Q: What does r²SCAN + T-matrix and Boltzmann transport give for the Li_Ga defect in beta-gallia [C2/m] (Ga_tet site, -2 charge state, n_def = 1×10²⁰ cm⁻³, scattering by free carriers not included, isotropic average) (remark: this method missed its lab check on dopants that give free carriers; the defect's scattering is probably a little low; the change in the bonds probably reaches beyond the atoms calculated)?
A: The lattice thermal conductivity at 300 K (free paths limited by boundaries to 20 nm) is 5.47 W/(m K), the lattice thermal conductivity at 300 K (free paths limited by boundaries to 100 nm) is 8.82 W/(m K) and the lattice thermal conductivity at 300 K (free paths limited by boundaries to 1000 nm) is 13.5 W/(m K).

Q: What does rev-vdW-DF2 give for the reaction Ru(EtCp)(dmpd)* → Ru(EtCp)* + dmpd* on Ru(0001) precovered with 5.0 O per nm² (1.59 nm² cell, dmpd: 2,4-dimethylpentadienyl) (remark: this method missed its lab check on clean surfaces' barriers; the barrier may be too high, as the path starts above the reactants' lowest state; the path may rise further; only an estimate, as no saddle converged)?
A: The activation barrier from the adsorbed reactant is 1.96 eV and the energy of the transition state relative to the gas-phase reactant is 0.41 eV.

Q: What does DFT-PBEsol give for the H_i defect in zinc-blende ZnS [F-43m] (in the energetically most favorable arrangement on its migration route) (remark: not checked against measurements)?
A: The relaxation volume (charge -1, Fermi level at the valence band top) is 2.4 Å³ and the relaxation volume (charge -1, Fermi level at the conduction band bottom) is -6.3 Å³.

Task: estimate the r²SCAN+rVV10 result for rock-salt ZnO doped with 4.17 at.% Cd (cation basis) (relaxed lattice parameters and positions (zero stress), one Zn46Cd2O48 SQS, no configurational averaging) (remark: not checked against measurements).
Answer: lattice constant a 4.275 Å

Q: What does DFT-r2SCAN give for the Cl_i defect in cubic indium monophosphide [F-43m] (in the energetically most favorable arrangement on its migration route) (remark: this method missed its lab check)?
A: The lowest principal value of the elastic dipole (positive if it expands the crystal) (charge +1, Fermi level at the valence band top) is 6.3 eV, the middle principal value of the elastic dipole (positive if it expands the crystal) (charge +1, Fermi level at the valence band top) is 7.3 eV and the highest principal value of the elastic dipole (positive if it expands the crystal) (charge +1, Fermi level at the valence band top) is 19.7 eV.

Task: estimate the harmonic transition-state theory on rev-vdW-DF2 result for the reaction AlH3F* + TaF4* → TaHF4* + AlH2F* on Al-terminated Al3Ta(110) (remark: this method missed its lab check on barriers; the saddle is mainly another motion than the bond's breaking).
Answer: log10 of the forward rate constant in s⁻¹ (200 °C, per site at unit coverages) 9.7, log10 of the forward rate constant in s⁻¹ (300 °C, per site at unit coverages) 10.3, log10 of the forward rate constant in s⁻¹ (400 °C, per site at unit coverages) 10.8 and log10 of the backward rate constant in s⁻¹ (300 °C, per site at unit coverages) 8.9

Task: estimate the ωB97M-V/SMD//B3LYP-D4 result for breaking of the Hf–O bond in the HfO2 model compound Hf(OH)3-OHf(OH)3 by the HO2⁻ ion (its O–O bond remaining unbroken) under aqueous conditions (explicit solvation by 3 further H2O, 1 mol dm⁻³ etchant, mechanism in which the metal first coordinates the new ligand) (remark: this method missed its lab check; includes the metal's uptake of water; the metal may hold too few waters; forms with a further bridge, which can be much lower, were left out).
Answer: electronic energy of the reactant complex relative to the separated reactants -195.3 kJ/mol, electronic energy of the first transition state relative to the separated reactants (Hf-O forms) -187.7 kJ/mol, electronic energy of the first intermediate relative to the separated reactants (with the bond whole and a new group other than water on the metal) -216.5 kJ/mol, electronic energy of the second transition state relative to the separated reactants (H transfer) -216.4 kJ/mol, electronic energy of the second intermediate relative to the separated reactants (with the bond whole and a new group other than water on the metal) -220.3 kJ/mol and electronic energy of the third transition state relative to the separated reactants (Hf-O breaks) -167.8 kJ/mol

Q: What does LAK ΔSCF on r²SCAN geometries give for a Ga atom (with a share of the trapped electrons; neighbours O at 1.83, 1.86 and 1.92 Å; nearest metal Ga at 2.40 Å; 1.61 Å from the defect) at an O vacancy holding one H (charge -1; as H on metal; the missing O was bonded to 3 Ga; nearest metals Ga at 1.6 Å, Ga at 1.8 Å, Ga at 2.1 Å, Ga at 3.4 Å and Ga at 3.6 Å) in amorphous InGaZnO_x (In/Ga/Zn molar ratio 1/3/2) (remark: not checked against measurements; a learned potential made the glass; metals trap two of the electrons, and in HSE06 such forms are almost never as stable as charge +1; without the cell's charged background, about 0.2 eV higher per unit of positive charge)?
A: The core-level Ga 2p binding-energy shift (relative to its element's mean in the defect-free film) is -1.03 eV.

Q: What does DFT-PBEsol give for F on O's site in a stack of amorphous HfO2 and amorphous SiO2 between TiN(001) electrodes with 1.7 more O per nm² (at interface 1 (electrode/amorphous HfO2), 2.1 Å from the electrode's outer plane, bonded to 2 Hf and 1 Ti, 8.6×10¹³ per cm²) (remark: one site in one model)?
A: The number of Bader electrons that the electrode gains from the defect is 0.43 and the Bader charge of the F atom is -0.78 e.

Task: estimate the DFT-HSE06 result for a Ga atom (bonded to 4 N at 1.95 to 1.96 Å; 6.0 Å into the Al0.25Ga0.75N from the interface at the Ga face (0001) of Al0.25Ga0.75N) in a stack of Al2O3 layer on the (0001) surface of Al0.25Ga0.75N (remark: one small model of the interface; the glass has partly ordered).
Answer: intrinsic-atomic-orbital (IAO) charge of Ga (ground state) 0.85 e

Task: estimate the HSE06 ΔSCF on r²SCAN geometries result for the C_Ge defect in germanium-I (at the measured lattice, charge 0, atom: Ge with 1 C at 2.10 Å and 3 Ge at 2.50 Å, 2.1 Å from the defect) (remark: such values missed their lab check; one k-point can split like atoms by about 0.3 eV).
Answer: core-level Ge 2p binding-energy shift (relative to the perfect crystal) 0.36 eV

Task: estimate the HSE06 ΔSCF on r²SCAN geometries result for the Zn_Hf defect in zircon-type hafnium(IV) silicate (charge -2, atom: Hf with 8 O at 2.02 to 2.31 Å, 3.5 Å from the defect) (remark: such values missed their lab check, which had only other elements; the frozen core may make Hf's shifts 10 to 20% too large).
Answer: core-level Hf 4f binding-energy shift (relative to the perfect crystal) -0.77 eV